{"compound": "monoclinic SrCdB8O14", "space_group": "Pm", "method": "r²SCAN+U, scaled to measurement", "Mn²⁺ luminescence energy from r2SCAN+U [eV]": 2.34}
{"compound": "MgAl2O4", "space_group": "I41/amd", "method": "r²SCAN+U, scaled to measurement", "Mn²⁺ luminescence energy from r2SCAN+U [eV]": 2.24}
{"compound": "orthorhombic ZnInO(PO4)", "space_group": "Pnnm", "method": "r²SCAN+U, scaled to measurement", "Mn²⁺ luminescence energy from r2SCAN+U [eV]": 1.85}
{"compound": "orthorhombic Sr2Ca(SO4)F4", "space_group": "Pmma", "method": "r²SCAN+U, scaled to measurement", "Mn²⁺ luminescence energy from r2SCAN+U [eV]": 2.27}
{"compound": "diopside (calcium magnesium disilicate)", "system": "ion: Mn2+, site: Ca", "method": "r²SCAN+U, scaled to measurement", "Mn²⁺ luminescence energy from r2SCAN+U [eV]": 2.13}
{"compound": "Li2Cu2Mg2PH4Cl9", "space_group": "P1", "method": "r²SCAN+U, scaled to measurement", "Mn²⁺ luminescence energy from r2SCAN+U [eV]": 1.97}
{"compound": "SrLaMgSbO6", "space_group": "P21", "method": "r²SCAN+U, scaled to measurement", "Mn²⁺ luminescence energy from r2SCAN+U [eV]": 1.89}
{"compound": "trigonal Mg11HgB18O39", "space_group": "P3m1", "method": "r²SCAN+U, scaled to measurement", "Mn²⁺ luminescence energy from r2SCAN+U [eV]": 2.32}
{"compound": "monoclinic ZnSCl2", "space_group": "C2", "system": "ion: Mn2+", "method": "r²SCAN+U, scaled to measurement", "Mn²⁺ luminescence energy from r2SCAN+U [eV]": 2.43}
{"compound": "hexagonal KCaY(PO4)2", "space_group": "P6_4", "system": "ion: Mn2+", "method": "r²SCAN+U, scaled to measurement", "Mn²⁺ luminescence energy from r2SCAN+U [eV]": 2.12}
{"compound": "orthorhombic Cs2SrBr4", "space_group": "Cmce", "method": "r²SCAN+U, scaled to measurement", "Mn²⁺ luminescence energy from r2SCAN+U [eV]": 2.15}
{"compound": "MgSO4", "space_group": "I-4", "method": "r²SCAN+U, scaled to measurement", "Mn²⁺ luminescence energy from r2SCAN+U [eV]": 2.35}
{"compound": "orthorhombic LuCuMg3S5", "space_group": "Cmcm", "system": "ion: Mn2+", "method": "r²SCAN+U, scaled to measurement", "Mn²⁺ luminescence energy from r2SCAN+U [eV]": 1.76}
{"compound": "tetragonal lithium calcium orthophosphate", "space_group": "I-4", "method": "r²SCAN+U, scaled to measurement", "Mn²⁺ luminescence energy from r2SCAN+U [eV]": 2.14}
{"compound": "SrCa2Br2F4", "space_group": "I4/mmm", "method": "r²SCAN+U, scaled to measurement", "Mn²⁺ luminescence energy from r2SCAN+U [eV]": 2.30}
{"compound": "monoclinic Na3Mg4Au3Sb2O12", "space_group": "C2/m", "method": "r²SCAN+U, scaled to measurement", "Mn²⁺ luminescence energy from r2SCAN+U [eV]": 1.58}
{"compound": "SrSc2O4", "space_group": "Cmcm", "method": "r²SCAN+U, scaled to measurement", "Mn²⁺ luminescence energy from r2SCAN+U [eV]": 1.66}
{"compound": "orthorhombic Ca3Ag3Mg4F17", "space_group": "Pmc2_1", "system": "ion: Mn2+", "method": "r²SCAN+U, scaled to measurement", "Mn²⁺ luminescence energy from r2SCAN+U [eV]": 2.40}
{"compound": "triclinic Sr2La2Mg2TaSbO12", "space_group": "P1", "method": "r²SCAN+U, scaled to measurement", "Mn²⁺ luminescence energy from r2SCAN+U [eV]": 1.55}
{"compound": "orthorhombic Cs2CaCl4", "space_group": "Pbam", "method": "r²SCAN+U, scaled to measurement", "Mn²⁺ luminescence energy from r2SCAN+U [eV]": 2.00}
{"compound": "tetragonal Cs2CaGeO4", "space_group": "I-4", "method": "r²SCAN+U, scaled to measurement", "Mn²⁺ luminescence energy from r2SCAN+U [eV]": 2.31}
{"compound": "tetragonal Li2CaZrF8", "space_group": "I-4", "system": "ion: Mn2+", "method": "r²SCAN+U, scaled to measurement", "Mn²⁺ luminescence energy from r2SCAN+U [eV]": 2.50}
{"compound": "cubic Cd3Al2F12", "space_group": "Ia-3d", "method": "r²SCAN+U, scaled to measurement", "Mn²⁺ luminescence energy from r2SCAN+U [eV]": 2.40}
{"compound": "trigonal CaSnTeO6", "space_group": "P-31c", "method": "r²SCAN+U, scaled to measurement", "Mn²⁺ luminescence energy from r2SCAN+U [eV]": 2.43}
{"compound": "orthorhombic Zn2NCl", "space_group": "Pna2_1", "method": "r²SCAN+U, scaled to measurement", "Mn²⁺ luminescence energy from r2SCAN+U [eV]": 2.27}
{"compound": "Ag4Zn2Br3Cl5", "space_group": "P-43m", "method": "r²SCAN+U, scaled to measurement", "Mn²⁺ luminescence energy from r2SCAN+U [eV]": 2.47}
{"compound": "rhombohedral Mg3HgB6O13", "space_group": "R3m", "method": "r²SCAN+U, scaled to measurement", "Mn²⁺ luminescence energy from r2SCAN+U [eV]": 2.33}
{"compound": "CaCdBe(SO4)F4", "space_group": "Pmma", "method": "r²SCAN+U, scaled to measurement", "Mn²⁺ luminescence energy from r2SCAN+U [eV]": 2.07}
{"compound": "monoclinic Ca3ScAlSiS8", "space_group": "Pc", "method": "r²SCAN+U, scaled to measurement", "Mn²⁺ luminescence energy from r2SCAN+U [eV]": 1.61}
{"compound": "rhombohedral MgSn(BO3)2", "space_group": "R-3", "method": "r²SCAN+U, scaled to measurement", "Mn²⁺ luminescence energy from r2SCAN+U [eV]": 1.90}
{"compound": "orthorhombic CaYGaO4", "space_group": "Pnma", "method": "r²SCAN+U, scaled to measurement", "Mn²⁺ luminescence energy from r2SCAN+U [eV]": 2.07}
{"compound": "double perovskite Sr2MgTeO6", "space_group": "I4/m", "method": "r²SCAN+U, scaled to measurement", "Mn²⁺ luminescence energy from r2SCAN+U [eV]": 1.99}